Calculated properties

DFT (r2SCAN) run on Zr10In3Bi3 (P-62m), neutral N interstitial, 32-atom cell, from the pure elements finished: ΔE_f = -3.92 eV
rVV10 run on Pd3Zr2Te10 (P-1), neutral Zr vacancy, 30-atom simulation cell, with respect to the elemental phases finished: ΔE_f = 3.20 eV
rMS-RPBEl run on Zr6InAl (Pm-3), neutral Al-on-In antisite, 32-atom cell, from the pure elements (remark: doubtful: it includes the strain energy of another functional's geometry) finished: ΔE_f = 0.12 eV
MACE-MPA-0 (machine-learned potential) run on TaHfScO6 (P4_2nm), neutral Hf vacancy, 36-atom simulation cell, with respect to the elemental phases finished: ΔE_f = 16.13 eV
DFT (r2SCAN) run on RuLi4H6 (R-3c), neutral interstitial O atom, 44-atom simulation cell, with respect to the elemental phases finished: ΔE_f = -2.51 eV
DFT (r2SCAN) run on In7Ni3 (Im-3m), neutral In vacancy (7-fold site), 40-atom host supercell, Ni-rich regime finished: ΔE_f = 0.89 eV
PET-MAD-S 1.6 (machine-learned potential) run on Hf2Pd (Fd-3m), neutral Hf vacancy (6-fold site), 24-atom cell, Pd-rich finished: ΔE_f = 2.14 eV
hybrid DFT (HSE06) run on SnAg4Ba2Ge3 (P-4m2), neutral Ge vacancy (5-fold site), 30-atom simulation cell, with respect to the elemental phases (remark: doubtful: it includes the strain energy of another functional's geometry) finished: ΔE_f = 0.79 eV
DFT (LDA) run on SnAg14Ge (Amm2), neutral Ag vacancy (site 3 of 7), 32-atom simulation cell, with respect to the elemental phases (remark: doubtful: it includes the strain energy of another functional's geometry) finished: ΔE_f = 1.08 eV
r2SCAN+D3(BJ)-ATM run on AgS2 (P2/c), neutral S vacancy (site 2 of 2), 24-atom host supercell, S-rich regime finished: ΔE_f = 1.37 eV
DFT-PBEsol run on Ba2SiS4 (barium orthothiosilicate) (P2_1/m), neutral Ba vacancy (11-fold site), 28-atom simulation cell, with respect to the elemental phases (remark: doubtful) finished: ΔE_f = 7.47 eV
r2SCAN+rVV10 run on NiMnSe2 (P-3m1), neutral Se vacancy, 36-atom simulation cell, with respect to the elemental phases (remark: doubtful: it includes the strain energy of another functional's geometry) finished: ΔE_f = 1.94 eV
PET-OMAD-S (machine-learned potential) run on HfZrMoRh (P4mm), neutral Mo vacancy, 32-atom cell, from the pure elements finished: ΔE_f = 1.42 eV
rev-vdW-DF2 run on CaPt4Ag (F-43m), neutral Pt vacancy, 24-atom cell, from the pure elements (remark: doubtful: it includes the strain energy of another functional's geometry) finished: ΔE_f = 1.77 eV
DFT-PBEsol run on GaCr8Ta3 (P3m1), neutral Cr vacancy (site 1 of 4), 36-atom simulation cell, with respect to the elemental phases finished: ΔE_f = 3.09 eV
hybrid DFT (HSE06) run on Hf8CN7 (P2/m), neutral N vacancy (site 3 of 5), 32-atom simulation cell, with respect to the elemental phases (remark: doubtful: it includes the strain energy of another functional's geometry) finished: ΔE_f = 3.57 eV